Simulation summary

Bi2Sb2STe5 in Cm, neutral Sb vacancy (site 1 of 2), 30-atom cell, from the pure elements
functional: LDA
remark: doubtful: it includes the strain energy of another functional's geometry
defect formation enthalpy ΔHf: 2.73 eV

ScAlCS in No. 25, neutral S vacancy defect (Vac(S)), 32-atom cell
functional: PBEsol
calculated widest band gap in the vicinity of the Fermi level: 0.428 eV
calculated HOMO-LUMO gap: 0.020 eV

Cu6SbAsSe8 in No. 38
functional: PW91
remark: doubtful: it includes the strain energy of another functional's geometry
formation energy from the elements: -0.16 eV/atom

In2Ga3AlP6 in Cm
functional: PBEsol
calculated E_gap: 1.19 eV

ScCu2GaO4 in No. 164, (11-20) facet, 7.7 Å film
functional: MACE-MPA-0 (machine-learned potential)
γ_surf: 0.91 J m⁻²

AuCuSn2 in No. 164, (10-10) facet, 3.7 Å film
functional: RPBE
vacuum work function: 4.09 eV

rock-salt LuN, (001) facet, 14.3 Å film
functional: r²SCAN
remark: doubtful: it includes the strain energy of another functional's geometry
γ_surf: 1.35 J m⁻²

theta-Al2O3
functional: PBE
remark: doubtful: it includes the strain energy of another functional's geometry
formation energy from the elements: -2.99 eV/atom
measured: Al2O3 (corundum (α), R-3c): formation enthalpy -399.09 kcal/mol (298 K)

ordered Mg0.75Zn0.25SiN2 in No. 166
functional: PBEsol
remark: doubtful: it includes the strain energy of another functional's geometry
formation energy from the elements: -1.13 eV/atom

ScAu2, (001)-oriented film, about 13 Å thick, with Ag for the outermost Au
functional: PBE
mean nearest-neighbour (NN) spacing: 2.893 Å
distance between the outermost atomic planes: 11.99 Å
dNN between a substituted site and the rest of the film: 2.978 Å

LaFe4Sb12 in Im-3, neutral Fe-on-Sb antisite, 34-atom cell
functional: PBE
N(E) within ~0.4 eV of EF: 0.484 states/eV per atom
spin polarisation of the electronic states near the Fermi level: 28.18 %

Hf3ZrO8 in Pmm2, In substituting for Hf (site 2 of 2), 1 in 6
functional: PBEsol
remark: doubtful
substitution energy: 8.26 eV

3R-NbS2 in R3m
functional: r²SCAN+D3(BJ)
N(E) within ~0.2 eV of EF: 0.924 states/eV per atom
mean Fermi velocity ⟨vF⟩: 2.180 10⁵ m/s

Ti3Co3SiGe2 in No. 174
functional: PBE
magnetic moment: 0.06 μ_B/atom

YBr in No. 164
functional: r²SCAN+SOC
N(E) within ~0.2 eV of EF: 1.384 states/eV per atom
mean Fermi velocity ⟨vF⟩: 2.006 10⁵ m/s

CdAs in Pbca, (001) surface, 4.1 Å film
functional: SevenNet-l3i5+D3(BJ) (machine-learned potential)
γ_surf: 0.55 J m⁻²